Q: What does r²SCAN give for Ag2AlAu4Ca (R-3m, #166)?
A: The electronic DOS at the Fermi energy is 0.22 per eV per atom.